Simulation summary

BaCaCdAs2 (Cmc21)
functional: r2SCAN+rVV10
ΔH_f: -1.2 eV per atom

C18H38N4O7 (C2)
functional: r2SCAN+rVV10
ΔH_f: -0.4 eV per atom

PbCu₄(AsO₄)₃ (P1̄, No. 2)
functional: r2SCAN+U
ΔH_f: -1.2 eV per atom

TiRhIrIn (F-43m)
functional: r2SCAN
ΔH_f: -0.7 eV per atom

LiTlCa₂Cl₆ (R3, No. 146)
functional: r2SCAN+rVV10
ΔH_f: -2.3 eV per atom

Na₃FeO₃ (Cc, No. 9)
functional: r2SCAN+U
ΔH_f: -1.7 eV per atom

Mg30FeSnO32 (P4/mmm)
functional: r2SCAN+U
ΔH_f: -2.9 eV per atom

TlPu₃O₉ (P1̄, No. 2)
functional: r2SCAN+U
ΔH_f: -2.5 eV per atom

Y₃SiTe₂ (Immm, No. 71)
functional: r2SCAN+rVV10
ΔH_f: -1.4 eV per atom

Ca3V2O8 (R-3m)
functional: r2SCAN
ΔH_f: -3.1 eV per atom
experiment: Ca3V2O8 (R3c): formation enthalpy -3.012 eV/atom (298 K)

MgPt₆Ga (P4/mmm, No. 123)
functional: r2SCAN
ΔH_f: -0.5 eV per atom

LiCuNiF₆ (P4₂nm, No. 102)
functional: r2SCAN+U
ΔH_f: -2.3 eV per atom

Hg₂Br₃F (C2/m, No. 12)
functional: r2SCAN+rVV10
ΔH_f: -0.8 eV per atom

Cs₂Mn(AsO₄)(CO₃) (P2₁/m, No. 11)
functional: r2SCAN+U
ΔH_f: -1.8 eV per atom

Na₉LuSi₄S₁₂ (C2, No. 5)
functional: r2SCAN
ΔH_f: -1.3 eV per atom

CaAg₄Sb₂ (R3̄m, No. 166)
functional: r2SCAN
ΔH_f: -0.3 eV per atom